Simulation summary

compound, functional, remark, result
the gas-phase insertion CuI + SiH2 → Cu(SiH2I), PW6B95-D3(BJ)//ωB97X-D3(BJ), the same calculation in ωB97M-V missed its lab check on transition metals' reaction enthalpies, reaction enthalpy ΔH_r (298 K) -214.6 kJ mol⁻¹
gas-phase bond fission of HfCl3(OCH2CF3) yielding HfCl2(OCH2CF3) + Cl, B2GP-PLYP-D3(BJ)//ωB97X-D3(BJ), not checked against measurements, ΔE_diss(0 K) 5.30 eV